| crystal | symmetry | theory | result |
|---|---|---|---|
| orthorhombic B7FeTa3 | Cmcm, No. 63 | r²SCAN | absorption of a small sphere in water (400 to 700 nm) 14 μm²/μm³; absorption of a small sphere in water (700 to 1350 nm) 3.5 μm²/μm³ |
| cubic AlCuNiTi | F-43m, No. 216 | r²SCAN | formation energy -0.50 eV/atom |